DFT results

| crystal | system | functional | remark | result |
|---|---|---|---|---|
| amorphous In-Ga-Zn oxide (In:Ga:Zn = 2:3:1) | O atom (of a hydroxyl; neighbours Ga at 1.86 Å (which has 4 O), In at 2.11 Å (6 O); H at 1.023 Å; 1.02 Å from the defect) at interstitial H (charge +1; as a hydroxyl; nearest metals Ga at 2.3 Å, In at 2.6 Å, In at 2.7 Å, In at 2.9 Å and In at 2.9 Å), 1 eV broadening, energy scale calibrated to ZnO's measured peak | r2SCAN with half a core hole | such values missed their lab check; a learned potential made the glass | O K-edge XANES onset energy at σ = 0.25 Mb 533.31 eV; centroid energy of the O K-edge absorption spectrum between 528 and 548 eV 540.48 eV; oxygen K-edge absorption peak energy (1st of 3 peaks) 534.7 eV; photon energy of O K-edge absorption peak 2 of 3 537.3 eV; O K-edge photoabsorption peak location (no. 3 of 3) 541.7 eV |
| amorphous InGaZnO₄ with a low mass density of 5.53 g cm⁻³ | O atom (neighbours Ga at 1.91 Å (which has 5 O), Zn at 1.97 Å (4 O), Zn at 2.13 Å (4 O), In at 2.15 Å (5 O)), no defects, quench #5, broadening = 1 eV, energy calibrated to expt. ZnO peak | r2SCAN with half a core hole | such values missed their lab check; a learned potential made the glass | O K-edge XANES onset energy at σ = 0.25 Mb 532.16 eV; centroid energy of the O K-edge absorption spectrum between 528 and 548 eV 538.71 eV; oxygen K-edge absorption peak energy (1st of 2 peaks) 535.3 eV; photon energy of O K-edge absorption peak 2 of 2 536.9 eV |
| amorphous In-Zn oxide (In:Zn = 2:1) | O atom (of a hydroxyl; neighbours Zn at 2.02 Å (which has 4 O), Zn at 2.13 Å (5 O), In at 2.24 Å (6 O); H at 0.982 Å; 0.98 Å from the defect) at interstitial H (charge +1; as a hydroxyl; nearest metals Zn at 2.3 Å, In at 2.6 Å, In at 2.6 Å, Zn at 2.6 Å and In at 2.9 Å), 1 eV broadening, energy scale calibrated to ZnO's measured peak | LAK with a full core hole on r2SCAN geometries | such values missed their lab check; a learned potential made the glass | O K-edge XANES onset energy at σ = 0.25 Mb 534.02 eV; centroid energy of the O K-edge absorption spectrum between 528 and 548 eV 539.12 eV; oxygen K-edge absorption peak energy (1st of 2 peaks) 536.7 eV; photon energy of O K-edge absorption peak 2 of 2 540.0 eV |
| amorphous Ga-Zn oxide (Ga:Zn = 1:1) | O atom (neighbours Ga at 1.81 Å (which has 4 O), Zn at 1.87 Å (4 O), Zn at 2.07 Å (5 O); 2.63 Å from the defect) at an O vacancy (charge +2; the missing O was bonded to 2 Ga and 2 Zn; nearest metals Ga at 2.2 Å, Zn at 2.4 Å, Zn at 2.5 Å, Ga at 2.6 Å and Ga at 3.2 Å), 1 eV broadening, energy scale calibrated to ZnO's measured peak | LAK with a full core hole on r2SCAN geometries | such values missed their lab check; a learned potential made the glass | O K-edge XANES onset energy at σ = 0.25 Mb 531.40 eV; centroid energy of the O K-edge absorption spectrum between 528 and 548 eV 538.52 eV; oxygen K-edge absorption peak energy (1st of 4 peaks) 534.8 eV; photon energy of O K-edge absorption peak 2 of 4 541.4 eV; O K-edge photoabsorption peak location (no. 3 of 4) 543.7 eV; location of the 4th of 4 maxima in the O K-edge absorption cross-section 546.0 eV |
| amorphous ternary oxide containing gallium and zinc in a mole ratio of 2 to 1 | O atom (neighbours Ga at 1.83 Å (which has 4 O), Ga at 1.87 Å (5 O), Zn at 1.95 Å (4 O)), no defects, quench #1, broadening = 1 eV, energy calibrated to expt. ZnO peak | r2SCAN with a full core hole | such values missed their lab check; a learned potential made the glass | O K-edge XANES onset energy at σ = 0.25 Mb 532.74 eV; centroid energy of the O K-edge absorption spectrum between 528 and 548 eV 538.55 eV; oxygen K-edge absorption peak energy (1st of 2 peaks) 534.9 eV; photon energy of O K-edge absorption peak 2 of 2 540.0 eV |
| amorphous ternary oxide containing gallium and zinc in a mole ratio of 5 to 1 | O atom (neighbours Ga at 1.82 Å (which has 4 O), Ga at 1.91 Å (4 O), Ga at 2.06 Å (6 O); 2.67 Å from the defect) at an O vacancy (charge 0; the missing O was bonded to 3 Ga; nearest metals Ga at 1.6 Å, Ga at 1.6 Å, Ga at 2.3 Å, Ga at 3.3 Å and Ga at 3.7 Å), convolved with a 1 eV broadening function, energies calibrated on the observed peak of ZnO | r2SCAN with half a core hole | such values missed their lab check; a learned potential made the glass | O K-edge XANES onset energy at σ = 0.25 Mb 532.54 eV; centroid energy of the O K-edge absorption spectrum between 528 and 548 eV 539.01 eV; oxygen K-edge absorption peak energy (1st of 3 peaks) 534.1 eV; photon energy of O K-edge absorption peak 2 of 3 536.7 eV; O K-edge photoabsorption peak location (no. 3 of 3) 541.3 eV |
| amorphous ternary oxide containing indium and gallium in a mole ratio of 2 to 1 | O atom (neighbours In at 2.12 Å (which has 5 O), In at 2.20 Å (6 O), In at 2.31 Å (6 O), In at 2.33 Å (5 O)), no defects, quench #1, broadening = 1 eV, energy calibrated to expt. ZnO peak | LAK with a full core hole on r2SCAN geometries | such values missed their lab check; a learned potential made the glass | O K-edge XANES onset energy at σ = 0.25 Mb 531.49 eV; centroid energy of the O K-edge absorption spectrum between 528 and 548 eV 538.20 eV; oxygen K-edge absorption peak energy (1st of 3 peaks) 533.0 eV; photon energy of O K-edge absorption peak 2 of 3 536.8 eV; O K-edge photoabsorption peak location (no. 3 of 3) 545.6 eV |
| amorphous 4:1:1 indium-gallium-zinc oxide | O atom (neighbours Ga at 1.85 Å (which has 4 O), In at 2.02 Å (5 O), In at 2.09 Å (5 O)), quenched configuration 6, free of defects, after an energy-lowering rearrangement, broadening width 1 eV, measured ZnO peak used as the energy calibration standard | r2SCAN with a full core hole | such values missed their lab check; a learned potential made the glass | O K-edge XANES onset energy at σ = 0.25 Mb 531.90 eV; centroid energy of the O K-edge absorption spectrum between 528 and 548 eV 538.57 eV; oxygen K-edge absorption peak energy (1st of 3 peaks) 534.4 eV; photon energy of O K-edge absorption peak 2 of 3 537.2 eV; O K-edge photoabsorption peak location (no. 3 of 3) 545.7 eV |
| amorphous ternary oxide containing indium and gallium in a mole ratio of 1 to 2 | O atom (neighbours Ga at 1.82 Å (which has 4 O), In at 2.11 Å (6 O), In at 2.14 Å (6 O); 3.88 Å from the defect) at an O vacancy (charge 0; the missing O was bonded to 1 In and 2 Ga; nearest metals Ga at 1.6 Å, Ga at 1.8 Å, In at 2.2 Å, Ga at 3.2 Å and Ga at 3.5 Å), convolved with a 1 eV broadening function, energies calibrated on the observed peak of ZnO | LAK with a full core hole on r2SCAN geometries | such values missed their lab check; a learned potential made the glass | O K-edge XANES onset energy at σ = 0.25 Mb 531.94 eV; centroid energy of the O K-edge absorption spectrum between 528 and 548 eV 538.56 eV; oxygen K-edge absorption peak energy (1st of 3 peaks) 533.9 eV; photon energy of O K-edge absorption peak 2 of 3 535.4 eV; O K-edge photoabsorption peak location (no. 3 of 3) 539.2 eV |
| amorphous In-Zn oxide (In:Zn = 1:5) | O atom (neighbours Zn at 1.84 Å (which has 4 O), Zn at 1.96 Å (4 O), Zn at 2.00 Å (5 O), In at 2.54 Å (5 O)), defect-free, quenched sample 2, 1 eV broadening, energy scale calibrated to ZnO's measured peak | r2SCAN with half a core hole | such values missed their lab check; a learned potential made the glass | O K-edge XANES onset energy at σ = 0.25 Mb 531.37 eV; centroid energy of the O K-edge absorption spectrum between 528 and 548 eV 538.77 eV; oxygen K-edge absorption peak energy (1st of 4 peaks) 533.7 eV; photon energy of O K-edge absorption peak 2 of 4 537.2 eV; O K-edge photoabsorption peak location (no. 3 of 4) 541.7 eV; location of the 4th of 4 maxima in the O K-edge absorption cross-section 546.3 eV |
| amorphous ternary oxide containing gallium and zinc in a mole ratio of 1 to 2 | O atom (neighbours Ga at 1.80 Å (which has 4 O), Ga at 1.83 Å (4 O), Zn at 1.96 Å (4 O)), no defects, quench #7, broadening = 1 eV, energy calibrated to expt. ZnO peak | r2SCAN with half a core hole | such values missed their lab check; a learned potential made the glass | O K-edge XANES onset energy at σ = 0.25 Mb 532.94 eV; centroid energy of the O K-edge absorption spectrum between 528 and 548 eV 539.33 eV; oxygen K-edge absorption peak energy (1st of 2 peaks) 537.3 eV; photon energy of O K-edge absorption peak 2 of 2 542.5 eV |
| amorphous In-Ga-Zn oxide (In:Ga:Zn = 1:3:2) | O atom (neighbours Zn at 1.94 Å (which has 4 O), Zn at 2.01 Å (4 O), Zn at 2.06 Å (4 O), In at 2.17 Å (6 O)), defect-free, quenched sample 8, 1 eV broadening, energy scale calibrated to ZnO's measured peak | r2SCAN with half a core hole | such values missed their lab check; a learned potential made the glass | O K-edge XANES onset energy at σ = 0.25 Mb 532.02 eV; centroid energy of the O K-edge absorption spectrum between 528 and 548 eV 538.64 eV; oxygen K-edge absorption peak energy (1st of 3 peaks) 533.7 eV; photon energy of O K-edge absorption peak 2 of 3 535.2 eV; O K-edge photoabsorption peak location (no. 3 of 3) 538.6 eV |
| amorphous 3:2:1 indium-gallium-zinc oxide | O atom (neighbours Ga at 1.88 Å (which has 4 O), Ga at 1.95 Å (3 O), Zn at 2.01 Å (5 O), In at 2.32 Å (5 O); 2.52 Å from the defect) at an O vacancy (charge 0; the missing O was bonded to 2 In, 1 Ga and 1 Zn; nearest metals Zn at 1.5 Å, Ga at 1.7 Å, In at 2.2 Å, In at 2.7 Å and In at 3.2 Å), convolved with a 1 eV broadening function, energies calibrated on the observed peak of ZnO | LAK with a full core hole on r2SCAN geometries | such values missed their lab check; a learned potential made the glass | O K-edge XANES onset energy at σ = 0.25 Mb 531.91 eV; centroid energy of the O K-edge absorption spectrum between 528 and 548 eV 538.59 eV; oxygen K-edge absorption peak energy (1st of 2 peaks) 535.6 eV; photon energy of O K-edge absorption peak 2 of 2 540.2 eV |
| amorphous 1:1:4 indium-gallium-zinc oxide | O atom (neighbours Ga at 1.86 Å (which has 4 O), Zn at 1.92 Å (4 O), In at 2.09 Å (6 O)), no defects, quench #5, broadening = 1 eV, energy calibrated to expt. ZnO peak | r2SCAN with a full core hole | such values missed their lab check; a learned potential made the glass | O K-edge XANES onset energy at σ = 0.25 Mb 532.15 eV; centroid energy of the O K-edge absorption spectrum between 528 and 548 eV 538.38 eV; oxygen K-edge absorption peak energy (1st of 2 peaks) 534.3 eV; photon energy of O K-edge absorption peak 2 of 2 537.1 eV |
| amorphous 2:1:1 indium-gallium-zinc oxide | O atom (neighbours Zn at 1.99 Å (which has 4 O), Zn at 2.02 Å (5 O), Zn at 2.06 Å (4 O), In at 2.22 Å (6 O)), no defects, quench #6, broadening = 1 eV, energy calibrated to expt. ZnO peak | r2SCAN with a full core hole | such values missed their lab check; a learned potential made the glass | O K-edge XANES onset energy at σ = 0.25 Mb 532.09 eV; centroid energy of the O K-edge absorption spectrum between 528 and 548 eV 538.50 eV; oxygen K-edge absorption peak energy (1st of 3 peaks) 534.2 eV; photon energy of O K-edge absorption peak 2 of 3 537.5 eV; O K-edge photoabsorption peak location (no. 3 of 3) 543.2 eV |
| amorphous ternary oxide containing indium and gallium in a mole ratio of 3 to 1 | O atom (neighbours Ga at 1.93 Å (which has 4 O), In at 2.14 Å (4 O), Ga at 2.22 Å (5 O), In at 2.24 Å (5 O)), no defects, quench #7, broadening = 1 eV, energy calibrated to expt. ZnO peak | r2SCAN with a full core hole | such values missed their lab check; a learned potential made the glass | O K-edge XANES onset energy at σ = 0.25 Mb 532.20 eV; centroid energy of the O K-edge absorption spectrum between 528 and 548 eV 538.22 eV; oxygen K-edge absorption peak energy (1st of 3 peaks) 534.4 eV; photon energy of O K-edge absorption peak 2 of 3 536.9 eV; O K-edge photoabsorption peak location (no. 3 of 3) 539.1 eV |
| amorphous 1:4:1 indium-gallium-zinc oxide | O atom (neighbours Ga at 1.80 Å (which has 4 O), Ga at 1.86 Å (4 O), In at 2.50 Å (6 O)), no defects, quench #1, broadening = 1 eV, energy calibrated to expt. ZnO peak | LAK with a full core hole on r2SCAN geometries | such values missed their lab check; a learned potential made the glass | O K-edge XANES onset energy at σ = 0.25 Mb 532.05 eV; centroid energy of the O K-edge absorption spectrum between 528 and 548 eV 538.26 eV; oxygen K-edge absorption peak energy (1st of 4 peaks) 533.9 eV; photon energy of O K-edge absorption peak 2 of 4 536.9 eV; O K-edge photoabsorption peak location (no. 3 of 4) 542.2 eV; location of the 4th of 4 maxima in the O K-edge absorption cross-section 546.1 eV |
| amorphous 5:1:6 indium-gallium-zinc oxide | O atom (neighbours Zn at 1.94 Å (which has 4 O), Zn at 1.94 Å (4 O), In at 2.14 Å (6 O); 3.61 Å from the defect) at an O vacancy (charge 0; the missing O was bonded to 1 In and 3 Zn; nearest metals In at 1.8 Å, Zn at 1.9 Å, Zn at 2.1 Å, Zn at 2.7 Å and Zn at 3.7 Å), convolved with a 1 eV broadening function, energies calibrated on the observed peak of ZnO | r2SCAN with half a core hole | such values missed their lab check; a learned potential made the glass | O K-edge XANES onset energy at σ = 0.25 Mb 531.23 eV; centroid energy of the O K-edge absorption spectrum between 528 and 548 eV 538.36 eV; oxygen K-edge absorption peak energy (1st of 4 peaks) 534.3 eV; photon energy of O K-edge absorption peak 2 of 4 537.2 eV; O K-edge photoabsorption peak location (no. 3 of 4) 542.4 eV; location of the 4th of 4 maxima in the O K-edge absorption cross-section 545.1 eV |
| amorphous 3:1:1 indium-gallium-zinc oxide | O atom (neighbours Zn at 1.94 Å (which has 4 O), Zn at 1.95 Å (5 O), In at 2.08 Å (6 O), In at 2.45 Å (6 O)), no defects, quench #6, broadening = 1 eV, energy calibrated to expt. ZnO peak | r2SCAN with half a core hole | such values missed their lab check; a learned potential made the glass | O K-edge XANES onset energy at σ = 0.25 Mb 531.36 eV; centroid energy of the O K-edge absorption spectrum between 528 and 548 eV 538.65 eV; oxygen K-edge absorption peak energy (1st of 4 peaks) 533.2 eV; photon energy of O K-edge absorption peak 2 of 4 535.4 eV; O K-edge photoabsorption peak location (no. 3 of 4) 537.6 eV; location of the 4th of 4 maxima in the O K-edge absorption cross-section 541.4 eV |
| amorphous 2:1:3 indium-gallium-zinc oxide | O atom (neighbours Ga at 1.85 Å (which has 4 O), In at 2.22 Å (5 O), In at 2.34 Å (6 O)), no defects, quench #1, broadening = 1 eV, energy calibrated to expt. ZnO peak | LAK with a full core hole on r2SCAN geometries | such values missed their lab check; a learned potential made the glass | O K-edge XANES onset energy at σ = 0.25 Mb 531.22 eV; centroid energy of the O K-edge absorption spectrum between 528 and 548 eV 538.16 eV; oxygen K-edge absorption peak energy (1st of 4 peaks) 532.7 eV; photon energy of O K-edge absorption peak 2 of 4 537.2 eV; O K-edge photoabsorption peak location (no. 3 of 4) 538.7 eV; location of the 4th of 4 maxima in the O K-edge absorption cross-section 544.5 eV |
| amorphous In-Ga-Zn oxide (In:Ga:Zn = 2:1:2) | O atom (neighbours Ga at 1.88 Å (which has 4 O), Ga at 1.90 Å (4 O), Zn at 2.04 Å (4 O), In at 2.29 Å (5 O)), defect-free, quenched sample 5, 1 eV broadening, energy scale calibrated to ZnO's measured peak | LAK with a full core hole on r2SCAN geometries | such values missed their lab check; a learned potential made the glass | O K-edge XANES onset energy at σ = 0.25 Mb 532.87 eV; centroid energy of the O K-edge absorption spectrum between 528 and 548 eV 538.87 eV; oxygen K-edge absorption peak energy (1st of 2 peaks) 535.4 eV; photon energy of O K-edge absorption peak 2 of 2 537.4 eV |
| amorphous 10:1:1 indium-gallium-zinc oxide | O atom (neighbours In at 2.08 Å (which has 5 O), In at 2.09 Å (5 O), In at 2.19 Å (5 O), In at 2.39 Å (6 O)), no defects, quench #5, broadening = 1 eV, energy calibrated to expt. ZnO peak | r2SCAN with a full core hole | such values missed their lab check; a learned potential made the glass | O K-edge XANES onset energy at σ = 0.25 Mb 531.75 eV; centroid energy of the O K-edge absorption spectrum between 528 and 548 eV 538.25 eV; oxygen K-edge absorption peak energy (1st of 2 peaks) 533.3 eV; photon energy of O K-edge absorption peak 2 of 2 537.7 eV |
| amorphous ternary oxide containing gallium and zinc in a mole ratio of 1 to 5 | O atom (neighbours Zn at 1.90 Å (which has 3 O), Zn at 1.92 Å (3 O), Zn at 1.97 Å (4 O), Zn at 2.08 Å (4 O); 2.61 Å from the defect) at an O vacancy (charge +2; the missing O was bonded to 1 Ga and 3 Zn; nearest metals Zn at 2.3 Å, Zn at 2.4 Å, Ga at 2.7 Å, Zn at 2.7 Å and Zn at 3.2 Å), convolved with a 1 eV broadening function, energies calibrated on the observed peak of ZnO | r2SCAN with a full core hole | such values missed their lab check; a learned potential made the glass | O K-edge XANES onset energy at σ = 0.25 Mb 532.67 eV; centroid energy of the O K-edge absorption spectrum between 528 and 548 eV 538.49 eV; oxygen K-edge absorption peak energy (1st of 2 peaks) 534.0 eV; photon energy of O K-edge absorption peak 2 of 2 541.5 eV |
| amorphous ternary oxide containing indium and zinc in a mole ratio of 1 to 3 | O atom (of those within 4 Å) whose 1s level changes most at an O vacancy (charge +2) | r2SCAN with a full core hole | such values missed their lab check; a learned potential made the glass; some sites include a lasting rearrangement of the glass | O K-edge XAS onset energy averaged over 34 sites (at a cross section of 0.25 Mb, broadened by 1 eV, aligned to the experimental ZnO peak) 531.58 eV; O K-edge onset (σ = 0.25 Mb, 1 eV broadening, calibrated to expt. ZnO peak, min. of 34 sites) 530.90 eV; O K-edge onset (σ = 0.25 Mb, 1 eV broadening, calibrated to expt. ZnO peak, max. of 34 sites) 532.10 eV; standard deviation (1σ) of the O K-edge absorption onset over 34 sites 0.28 eV; average O K-edge XAS onset for the 8 atoms with 2 In and 2 Zn nearest neighbors (σ_abs = 0.25 Mb, 1 eV broadening, calibrated against the measured peak of ZnO) 531.53 eV; average O K-edge XAS onset for the 14 atoms with 1 In and 3 Zn nearest neighbors (σ_abs = 0.25 Mb, 1 eV broadening, calibrated against the measured peak of ZnO) 531.75 eV |
| amorphous 1:1:2 indium-gallium-zinc oxide | O atom (of those within 4 Å) whose 1s level changes most at an O vacancy (charge 0) | r2SCAN with a full core hole | such values missed their lab check; a learned potential made the glass; some sites may ionize in a larger cell; some sites aren't minima in HSE06; some sites include a lasting rearrangement of the glass | O K-edge XAS onset energy averaged over 32 sites (at a cross section of 0.25 Mb, broadened by 1 eV, aligned to the experimental ZnO peak) 531.91 eV; O K-edge onset (σ = 0.25 Mb, 1 eV broadening, calibrated to expt. ZnO peak, min. of 32 sites) 530.80 eV; O K-edge onset (σ = 0.25 Mb, 1 eV broadening, calibrated to expt. ZnO peak, max. of 32 sites) 532.70 eV; standard deviation (1σ) of the O K-edge absorption onset over 32 sites 0.43 eV; average O K-edge XAS onset for the 4 atoms with 2 Ga and 1 Zn nearest neighbors (σ_abs = 0.25 Mb, 1 eV broadening, calibrated against the measured peak of ZnO) 532.27 eV; average O K-edge XAS onset for the 3 atoms with 1 Ga and 3 Zn nearest neighbors (σ_abs = 0.25 Mb, 1 eV broadening, calibrated against the measured peak of ZnO) 532.39 eV |
| amorphous 1:2:1 indium-gallium-zinc oxide | O atom (of a hydroxyl; neighbours Ga at 1.87 Å (which has 4 O), Zn at 2.10 Å (5 O); H at 0.985 Å; 0.98 Å from the defect) at interstitial H (charge +1; as a hydroxyl; nearest metals Ga at 2.4 Å, Ga at 2.8 Å, Ga at 2.8 Å, Zn at 2.8 Å and Ga at 2.9 Å), convolved with a 1 eV broadening function, energies calibrated on the observed peak of ZnO | r2SCAN with a full core hole | such values missed their lab check; a learned potential made the glass; includes a lasting rearrangement of the glass | O K-edge XANES onset energy at σ = 0.25 Mb 533.53 eV; centroid energy of the O K-edge absorption spectrum between 528 and 548 eV 539.54 eV; position of the only O K-edge absorption peak 537.6 eV |
| amorphous 2:2:1 indium-gallium-zinc oxide | O atom (neighbours Ga at 1.80 Å (which has 4 O), Ga at 1.88 Å (4 O), In at 2.14 Å (5 O)), no defects, quench #6, broadening = 1 eV, energy calibrated to expt. ZnO peak | r2SCAN with half a core hole | such values missed their lab check; a learned potential made the glass | O K-edge XANES onset energy at σ = 0.25 Mb 532.58 eV; centroid energy of the O K-edge absorption spectrum between 528 and 548 eV 539.23 eV; oxygen K-edge absorption peak energy (1st of 4 peaks) 533.7 eV; photon energy of O K-edge absorption peak 2 of 4 535.9 eV; O K-edge photoabsorption peak location (no. 3 of 4) 538.5 eV; location of the 4th of 4 maxima in the O K-edge absorption cross-section 542.8 eV |
| amorphous ternary oxide containing indium and zinc in a mole ratio of 5 to 1 | O atom (neighbours In at 2.06 Å (which has 6 O), In at 2.07 Å (6 O), In at 2.20 Å (6 O)), no defects, quench #3, broadening = 1 eV, energy calibrated to expt. ZnO peak | LAK with a full core hole on r2SCAN geometries | such values missed their lab check; a learned potential made the glass | O K-edge XANES onset energy at σ = 0.25 Mb 531.32 eV; centroid energy of the O K-edge absorption spectrum between 528 and 548 eV 538.25 eV; oxygen K-edge absorption peak energy (1st of 2 peaks) 533.1 eV; photon energy of O K-edge absorption peak 2 of 2 536.3 eV |
| amorphous ternary oxide containing indium and gallium in a mole ratio of 1 to 5 | O atom (neighbours Ga at 1.94 Å (which has 5 O), Ga at 1.95 Å (5 O), In at 2.19 Å (6 O), In at 2.41 Å (5 O)), no defects, quench #1, broadening = 1 eV, energy calibrated to expt. ZnO peak | r2SCAN with a full core hole | such values missed their lab check; a learned potential made the glass | O K-edge XANES onset energy at σ = 0.25 Mb 532.19 eV; centroid energy of the O K-edge absorption spectrum between 528 and 548 eV 538.71 eV; oxygen K-edge absorption peak energy (1st of 3 peaks) 534.0 eV; photon energy of O K-edge absorption peak 2 of 3 536.8 eV; O K-edge photoabsorption peak location (no. 3 of 3) 541.5 eV |
| amorphous 1:3:6 indium-gallium-zinc oxide | O atom (of a hydroxyl; neighbours Ga at 1.87 Å (which has 5 O), Zn at 2.05 Å (4 O); H at 1.022 Å; 1.02 Å from the defect) at interstitial H (charge +1; as a hydroxyl; nearest metals Ga at 2.4 Å, Ga at 2.5 Å, Zn at 2.6 Å, Zn at 2.7 Å and Ga at 2.9 Å), convolved with a 1 eV broadening function, energies calibrated on the observed peak of ZnO | LAK with a full core hole on r2SCAN geometries | such values missed their lab check; a learned potential made the glass | O K-edge XANES onset energy at σ = 0.25 Mb 533.27 eV; centroid energy of the O K-edge absorption spectrum between 528 and 548 eV 539.92 eV; oxygen K-edge absorption peak energy (1st of 3 peaks) 534.7 eV; photon energy of O K-edge absorption peak 2 of 3 537.3 eV; O K-edge photoabsorption peak location (no. 3 of 3) 540.5 eV |